Computed values

Within DFT (r2SCAN), MgLa2FeO6 (space group R-3) is found to have a magnetic moment of 0.20 Bohr magnetons per atom.

ordered CrSeCl0.5I0.5 (space group Pmm2) was studied in r²SCAN+rVV10, where its magnetic moment equals 1.00 Bohr magnetons per atom.

Within DFT (r2SCAN), V2IrNi2Si4 (space group P3m1) (+2% axial strain in the [0001] direction) is found to have a magnetic moment of 0.21 Bohr magnetons per atom.

Within DFT-PBEsol, alpha-MnMoO4-type CrVO4 (space group C2/m) (at 4.5 GPa) is found to have a magnetic moment of 0.50 Bohr magnetons per atom.

Within BEEF-vdW, Co3Ni3Cu2 (space group Pmn21) is found to have a magnetic moment of 0.82 Bohr magnetons per atom.

Nb3Co3Pt2 (space group Pmm2) was studied in DFT (LDA), where its magnetic moment equals 0.32 Bohr magnetons per atom.

Within MS-B86bl, Pt3Ni (space group P4/mmm) (+1.6% axial strain in the [001] direction) is found to have a magnetic moment of 0.46 Bohr magnetons per atom.

BaYMn4P4 (space group P4/mmm) (pressurized to 3 GPa) was studied in r²SCAN+rVV10, where its magnetic moment equals 0.79 Bohr magnetons per atom.

Within DSH, MnH12TeO9 (space group R3) (pressurized to 3 GPa) is found to have a magnetic moment of 0.22 Bohr magnetons per atom.

Within hybrid DFT (HSE06), CrSb2Se6 (space group R3) is found to have a magnetic moment of 0.23 Bohr magnetons per atom.

C20H12N4NiS8 (space group P-1) (pressurized to 3 GPa) was studied in r²SCAN+D3(BJ), where its magnetic moment equals 0.02 Bohr magnetons per atom.

Within vdW-DF-C09, CoAgCu3 (space group R3m) (-3% biaxial (0001) strain at constant perpendicular cell length) is found to have a magnetic moment of 0.29 Bohr magnetons per atom.

Within DFT (r2SCAN), Ce2Pt4ZnPb3 (space group P-4m2) is found to have a magnetic moment of 0.20 Bohr magnetons per atom.

Gd6As2P3Te (space group C2/m) was studied in DFT-PBEsol, where its magnetic moment equals 3.50 Bohr magnetons per atom.

CaLa2RhO6 (space group R-3) (-2.25% biaxial strain in the (0001) plane) was studied in DFT (r2SCAN), where its magnetic moment equals 0.10 Bohr magnetons per atom.

Ta3CoAu2Zn6 (space group Cmmm) was studied in PBEsol+SOC (remark: not the ground state), where its magnetic moment equals 0.10 Bohr magnetons per atom.

La3TiAl2O9 (space group P-3m1) (pressurized to 3 GPa) was studied in DFT-PBEsol, where its magnetic moment equals 0.06 Bohr magnetons per atom.

MnAu2Ag6 (space group P-1) was studied in DFT (LDA), where its magnetic moment equals 0.45 Bohr magnetons per atom.

Within DFT-PBEsol, Fe3Ir (space group P4/mmm) (+3.6% biaxial strain in the (001) plane) is found to have a magnetic moment of 2.16 Bohr magnetons per atom.

Within DFT-PBE, Mg3Ni20B6 (space group Fm-3m) is found to have a magnetic moment of 0.00 Bohr magnetons per atom.

Within hybrid DFT (HSE06), MgV2O4 (space group I4_1/amd) (pressurized to 2.5 GPa) is found to have a magnetic moment of 0.00 Bohr magnetons per atom.

Fe4Pt3Ni (space group C2/m) was studied in DFT (r2SCAN), where its magnetic moment equals 1.79 Bohr magnetons per atom.

K2BaMnV2O8 (space group P-3m1) (+2% biaxial (11-20) strain at constant perpendicular cell length) was studied in mBJ, where its magnetic moment equals 0.36 Bohr magnetons per atom.

CoPt2Cu2Al (space group Fmm2) was studied in DFT (LDA), where its magnetic moment equals 0.16 Bohr magnetons per atom.